Computed values

| compound | symmetry | theory | result |
|---|---|---|---|
| Mo₃SCl₇ | P3m1, No. 156 | r2SCAN+U+rVV10 | saturation magnetisation μ_0M_s 0.13 T |
| Ba₂Au intermetallic | C2/m, No. 12 | r2SCAN+rVV10 | saturation magnetisation μ_0M_s 0.009 T; spin polarization P at the Fermi energy -9 % |
| TiNiBe4 | F-43m | r2SCAN meta-GGA | saturation magnetisation μ_0M_s 0.40 T; spin polarization P at the Fermi energy 74 % |
| Ni₂Fe₃Sn(PO₄)₆ | R3, No. 146 | r2SCAN meta-GGA | saturation magnetisation μ_0M_s 0.49 T; spin polarization P at the Fermi energy 100 % |
| strontium titanium oxide (Sr₂Ti₂O₅) | Imma, No. 74 | r2SCAN meta-GGA | saturation magnetisation μ_0M_s 0.095 T; spin polarization P at the Fermi energy 80 % |
| strontium titanium oxide (Sr₄Ti₄O₁₁) | Amm2, No. 38 | r2SCAN meta-GGA | saturation magnetisation μ_0M_s 0.090 T; spin polarization P at the Fermi energy 58 % |
| manganese vanadium telluride (MnVTe₄) | P2/m, No. 10 | r2SCAN+rVV10 | saturation magnetisation μ_0M_s 0.34 T; spin polarization P at the Fermi energy 45 % |
| Mn₃O(PO₄)₃ | P2₁/m, No. 11 | r2SCAN+U | saturation magnetisation μ_0M_s 0.52 T; spin polarization P at the Fermi energy 100 % |
| Ba₇Fe(BO₃)₆ | P-1, No. 2 | r2SCAN meta-GGA | saturation magnetisation μ_0M_s 0.099 T |
| double perovskite Sr₂NiReO₆ | - | r2SCAN meta-GGA | saturation magnetisation μ_0M_s 0.29 T; spin polarization P at the Fermi energy 99 % |
| CaFeO3 | P21/c | r2SCAN+U | saturation magnetisation μ_0M_s 0.87 T; spin polarization P at the Fermi energy 100 % |
| CaEuBr4 | P2/m | r2SCAN+rVV10 | saturation magnetisation μ_0M_s 0.40 T |